DFT results

When the (0001) facet of geikielite (MgTiO3) (9.2-Å-thick slab) is calculated with rigid-ion Morse (force field), the surface energy is 1.1 J/m². We ran PET-OMat-S (machine-learned potential) on AuAlC2N4 (010) [C2/m] (7.9-Å-thick slab) and found that its surface energy is 0.1 J/m². We ran PET-OMat-S (machine-learned potential) on rock-salt ScN (001) [Fm-3m] (13.5-Å-thick slab) and found that its surface energy is 1.2 J/m². We ran DFT (PBEsol) on Sc2O3 (0001) [R-3c] (7.1-Å-thick slab) and found that its surface energy is 1.2 J/m². When the (010) surface of Ti3WCN [Imm2] (6.4 Å film) is calculated with r2SCAN+SOC (remark: doubtful: it includes the strain energy of another functional's geometry), the surface energy is 2.1 J/m². We ran PBE+D3 on ordered Ge0.5Si0.5O2 (110) [C222_1] (10.1-Å-thick slab) (remark: doubtful: it includes the strain energy of another functional's geometry) and found that its surface energy is 1.0 J/m². We ran r2SCAN+rVV10 on beta-Sn3N4 (0001) [P6_3/m] (8.6-Å-thick slab) (remark: doubtful: it includes the strain energy of another functional's geometry) and found that its surface energy is 2.0 J/m². We ran DFT (PBEsol) on C14 YOs2 (10-10) (9.1-Å-thick slab) and found that its surface energy is 2.4 J/m². When the (11-20) surface of PdPtTe2 [P-3m1] (6.3 Å film) is calculated with DFT (PBE) (remark: doubtful: it includes the strain energy of another functional's geometry), the surface energy is 0.5 J/m². We ran DFT (PBEsol) on Co2NiSi6 (100) [Immm] (7.6-Å-thick slab) (remark: doubtful: it includes the strain energy of another functional's geometry) and found that its surface energy is 2.0 J/m². We ran PET-OMat-S (machine-learned potential) on Ag2S (010) [Cmcm] (7.4-Å-thick slab) and found that its surface energy is 0.1 J/m². When the (11-20) surface of Cd2Zn3S3Se2 [R3m] (4.0 Å film) is calculated with MACE-MPA-0+D3(BJ) (machine-learned potential), the surface energy is 0.4 J/m².